When the band of the umbrella of CH3 bonded to C (one mode per cell) at the reacting site after the step O-H* + Si(nPr)(OMe)3 → O-Si(nPr)(OMe)2* + MeOH on α-cristobalite SiO₂(101) surface with 4.9 single silanol groups per nm² (1.6 nm² cell) is calculated with DFT (PBEsol) (remark: not checked against measurements; the product may have lower forms), the infrared band strength per cell for out-of-plane polarisation is 1.3 km/mol.

When the reaction C11H19O2* + H* → Hthd at a full inhibitor layer of 2,2,6,6-tetramethyl-3,5-heptanedione (enol) (bound by Hthd + NH2* → C11H19O2* + NH3; 1.7 per nm²) on amorphous Si3N4 with 4.3 NH2 and 4.3 NH per nm² (1.16 nm² cell) is calculated with transition-state theory on optB88-vdW//r²SCAN+rVV10 (remark: r2SCAN+rVV10 missed its lab check on layers' densities and losses; its edge-sharing tetrahedra may be unusually reactive; no saddle was found; one patch of a glass that a learned potential made; the slab has a lower form), the log10 of the site-normalized net reaction rate in s⁻¹ at 150 °C, with competing channels neglected is -29.2, the log10 of the site-normalized net reaction rate in s⁻¹ at 250 °C, with competing channels neglected is -20.0, the log10 of the site-normalized net reaction rate in s⁻¹ at 350 °C, with competing channels neglected is -13.8 and the log10 of the site-normalized net reaction rate in s⁻¹ at 450 °C, with competing channels neglected is -9.4.

When the reaction [Ga(H₂O)₆]³⁺ + C₆H₄N₃⁻ ⇌ [Ga(C₆H₅N₃)(OH)(H₂O)₄]²⁺ + H₂O in aqueous solution (ligand, in any protonation state: benzotriazole) is calculated with LC-ωPBE-D3(BJ)/SMD//B3LYP-D4 with no outer waters (remark: the same calculation in ωB97M-V/SMD missed its lab check; the method's mean absolute error on like measurements is 8.8 log units), the log10 of the complex formation constant at 25 °C is 17.9.

We ran CCSD(T)//ωB97X-D3(BJ) on the OH⁻ + ZrCl fragmentation channel in DEA to gaseous ZrCl(OH) (remark: not checked against measurements; a ground state's spin is unsure) and found that its thermochemical reaction threshold ΔE(0 K) is 4.07 eV.

When Al on Ni's site in Ni5Al3 in Cmmm (the 4e Ni site, with the a axis shorter than b) is calculated with LAK + defect scattering theory (remark: not checked against measurements), the Δρ_0,avg/c in the dilute limit is 20.3 μΩ cm per at.%.

When the Al_Zn-N_O associate in monoclinic ZnGaInO₄ in No. 10 (Ga and Zn ordered in rows, charge +1, spin 1/2, on the O site with 2 Ga and 2 Zn at a mean 2.03 Å, about Cs symmetry, nucleus: Al with 4 O at 1.79 to 2.22 Å and 1 N at 1.91 Å, part of the defect, 1.91 Å from the atom with the most spin) is calculated with DD-PBE0 on HSE06 geometries, the ²⁷Al nuclear quadrupole coupling constant (NQCC) is 6.42 MHz and the integrated spin magnetization in the atom's Voronoi volume is -0.005 electrons.

We ran LAK on r²SCAN geometries on an O atom (neighbours In at 2.12 Å (which has 5 O), In at 2.16 Å (4 O), In at 2.22 Å (6 O), In at 2.47 Å (6 O); 2.79 Å from the defect) at an O vacancy (charge +1; the missing O was bonded to 3 In and 1 Zn; nearest metals Zn at 2.0 Å, In at 2.1 Å, In at 2.6 Å, In at 3.1 Å and Zn at 3.6 Å) in amorphous oxide with a metal composition of In:Ga:Zn = 4:2:3 (remark: not checked against measurements; a learned potential made the glass; it may ionize in a larger cell; this form is never the stable one in HSE06) and found that its ¹⁷O Fermi contact term is -114 MHz, its smallest-magnitude principal value of the ¹⁷O hyperfine tensor is -101 MHz, its principal ¹⁷O HFCC (middle in magnitude) is -102 MHz and its ¹⁷O hyperfine tensor eigenvalue of greatest magnitude is -138 MHz.

We ran DFT (PBEsol) on Ru substituting for Co at the coincidence interface of Si-terminated CoSi2(111) with β-Si3N4(0001) (one solute atom per 0.49 nm², matched at 4:1 surface cells, rotated by 0°, Si3N4 strained by -1.2% and -1.2%) (remark: the same calculation in r2SCAN missed its lab check; an idealized interface, with no sites tried inside the Si3N4; the fracture surfaces are metastable) and found that its Rice-Wang change in cleavage work per impurity atom (negative when embrittling), impurity left on the CoSi₂ side of the cleaved interface is 0.47 eV.

We ran ωB97M-V//ωB97X-D3(BJ) on the gas-phase dissociative ionization e⁻ + LaCl2(OMe) → LaCl(OMe)⁺ + Cl + 2 e⁻ (remark: not checked against measurements) and found that its thermochemical reaction threshold ΔE(0 K) is 10.64 eV.

We ran one-shot HSE06 on r²SCAN+rVV10 orbitals and geometries on a freestanding (001)-oriented tetragonal ZrO₂ (P42/nmc) thin film with a thickness of 6 cation layers (indexed on a 3.6 × 3.6 × 5.2 Å cell, at +1.5% biaxial strain, bare) (remark: not checked against measurements; it may have no barrier to the lower form; only metastable; the k-mesh can miss a band edge) and found that its ionisation energy (mean of both faces) is 8.23 eV, its E_ea averaged over the two sides is 2.95 eV and its calculated band gap (counting any surface states) is 5.28 eV.

When orthorhombic Co₂MoB₄ in No. 71 (r2SCAN structure, axes a < b < c) is calculated with r²SCAN+SOC + Boltzmann transport with a constant mean free path (remark: the same calculation in r2SCAN missed its lab check; a component's sign depends on the scattering that is assumed), the low-field ordinary Hall constant at 295 K for a field applied along the a direction (positive if hole-like) is -1.07 ×10⁻¹⁰ m³/C, the ordinary R_H at 295 K (H ∥ b, low-field limit, negative if electron-like) is -2.01 ×10⁻¹⁰ m³/C, the ordinary weak-field Hall coefficient at 295 K with the field along the c axis (negative for electron-like carriers) is -1.00 ×10⁻¹⁰ m³/C and the 295 K ordinary Hall coeff. (low field, avg. over directions, − for electrons, + for holes) is -1.36 ×10⁻¹⁰ m³/C.

When the hcp Ru(0001) / about 15 Å of melt-quenched TiN / hcp Ru(0001) junction (mean of 3 small samples, listed from the bottom up, close-packed rows parallel) is calculated with r²SCAN + Landauer transport (remark: this method missed its lab check on sharp joins of pure metals; a learned potential made the glass), the ASR (area-specific resistance) is 5.86 fΩ m².

We ran DFT (PBEsol) on monoclinic (P21/c) Hf0.5Zr0.5O2 with Al on 6.25% of the cation sites and compensating vacancies on 1.56% of the O sites (clamped to the polar phase's (111) plane at +2% biaxial strain, in its own lowest orientation, one quasi-random Hf15Zr15Al2O63 cell) (remark: not checked against measurements) and found that its shortest axis of the pseudocubic unit cell is 4.940 Å, its pseudocubic lattice parameter b_pc, with a_pc ≤ b_pc ≤ c_pc is 5.103 Å and its long-axis lattice parameter of the pseudocubic cell is 5.277 Å.

We ran optB88-vdW//rev-vdW-DF2 on the reaction Ti(CH3)I3* → TiI3* + CH3* on Al-terminated Al3Ti(110) (remark: this method puts whole depositions too far uphill) and found that its reaction energy E_rxn, non-interacting separate adsorbates is 0.08 eV.

When the etch step (*C)3Si(OH) + H2O(g) → (*C)2Si(OH)2 + *CH (H2O breaking the Si-C back bond) on 4H-SiC(0001) slab with one OH adsorbed on each top-layer Si atom (0.98 nm² cell) is calculated with HSE06-D3(BJ)//r²SCAN+rVV10 (remark: r2SCAN+rVV10 missed its lab check on barriers; a higher saddle may lie on the way; on the hexagonally stacked one of this polytype's two terraces; the saddle covers only a later part of the step), the activation energy from the adsorbed state is 3.45 eV and the energy of the transition state with respect to the infinitely separated reactants is 3.01 eV.

When ε-InNi in No. 191 (r2SCAN structure) is calculated with r²SCAN+SOC, the v_F (Fermi-surface average) is 7.09 ×10⁵ m/s.

When a Si atom (bonded to 4 Si at 2.36 to 2.38 Å; 5.4 Å from the defect's centre; 1.7 Å into the Si from the Si/SiO2 interface at the channel's upper face) at interstitial H (charge -1; 0.9 Å into the amorphous SiO2 from the Si/SiO2 interface at the channel's upper face) in a stack of HfO₂/SiO₂/(001) Si heterostructure is calculated with r²SCAN ΔSCF on HSE06 geometries (remark: atoms' shifts narrowly missed their lab check; one small model of the interface; the frozen core made Si's shifts 12% too large in test molecules), the Si 2p binding energy shift with respect to the same atom without the defect is -0.32 eV.

When Zn on B's site in BN in F-43m (charge +1, 2 unpaired electrons, no free-carrier scattering, 1e20 defects/cm³) is calculated with HSE06 (partly with r²SCAN force constants) + T-matrix and Boltzmann transport (remark: the same calculation in r2SCAN missed its lab check on dopants that give free carriers; leaves out scattering by the defect's spin or reorientation; rough, as its spin state depends on the k-points), the mean inverse phonon lifetime at 3 THz from the defect mass difference alone is 0.50 ns⁻¹, the mean inverse phonon lifetime at 4 THz from the defect mass difference alone is 1.9 ns⁻¹, the mean inverse phonon lifetime at 6 THz from the defect mass difference alone is 20 ns⁻¹, the mean inverse phonon lifetime at 8 THz from the defect mass difference alone is 240 ns⁻¹, the mean inverse phonon lifetime at 12 THz from the defect mass difference alone is 130 ns⁻¹ and the mean inverse phonon lifetime at 16 THz from the defect mass difference alone is 67 ns⁻¹.

We ran CCSD(T)//ωB97X-D3(BJ) on the gas-phase dissociative ionization e⁻ + GeEt → Ge + C2H5⁺ + 2 e⁻ (remark: not checked against measurements; an atom's spin-orbit lowering may be too small) and found that its thermochemical reaction threshold ΔE(0 K) is 10.50 eV.

When the reaction Mg(CF₃)Cl(g) → MgCl(g) + CF₃(g) is calculated with B2GP-PLYP-D3(BJ)//ωB97X-D3(BJ) (remark: not checked against measurements), the bond cleavage energy at 0 K is 2.69 eV.

We ran ωB97M-V//ωB97X-D3(BJ) on the dissociative (e,2e) ionization of gas-phase Ru(NH₃) to Ru⁺ and neutral NH₃ (remark: not checked against measurements; a ground state's spin is unsure; an atom's spin-orbit lowering may be too small) and found that its thermochemical reaction threshold ΔE(0 K) is 7.29 eV.

We ran r²SCAN+rVV10 on the reaction B-O + NH3 → B-NH2 + H-O of one molecule with one B-O bond in borosilicate glass with four B to 15 Si (modelled as Si30B8O72) (at one 1.37 Å bond picked for a low product, with the attacked B bonded to 3 O, and the leaving O to 2 B at an angle of 130° to the bond, before the molecule comes) (remark: the glass is a bond-switching model) and found that its net charge on the attacked B by Bader partitioning is 2.44 e and its QTAIM charge of the leaving O atom is -1.63 e.

When Ge (Fd-3m) with C on 1.56% of the Ge sites (6.8×10²⁰ cm⁻³) (periodic array of neutral dopants, at the undoped r2SCAN lattice, no spin-orbit coupling, conduction band edge taken at L) is calculated with HSE06 on r²SCAN geometries (remark: not checked against measurements), the doped-to-undoped conduction band velocity ratio at the filling level for one electron per dopant, corrected for supercell band folding is 0.90, the Bloch spectral weight of the unfolded CB where E_F would lie if each dopant donated one electron is 75 %, the carbon admixture in the conduction band at the level reached if each dopant gave one electron is 5.5 % and the site-projected conduction-band weight (replaced atom, before doping, at the level reached with one electron per dopant) is 1.6 %.

When the etch step Br2(g) → Br (on its neighbour Si) + Br (on the site's own Si), with the surface's Si-Si parted (the first reaction of Br2 near the Si-Si back bond of (*Si)2(*SiH)SiH) on Si(100) 2×1 with both atoms of every dimer bearing one H (1.18 nm² cell) is calculated with RPBE//r²SCAN+rVV10 (remark: not checked against measurements), the adsorption energy E_ads prior to reaction, with negative values for exothermic adsorption is 0.09 eV and the reaction energy from the separated reactants to the product is -1.71 eV.